We ran r2SCAN+rVV10 on an unsupported (10-10) nanosheet of 6 cation layers taken from the wurtzite polymorph of GaN (P6_3mc) (2×1 slab model with a 33 Å² cross section, 5 H₂O added to each of its two faces) (remark: not checked against measurements) and found that its ΔE vs. bulk WZ (P63mc) + free H₂O at 0 K is -269.5 meV per cation.